Simulation summary

GGA-PBEsol gives tetragonal CoFe4Zr5 (P4/mmm, no. 123) a volume of 15.3 Å³ per atom.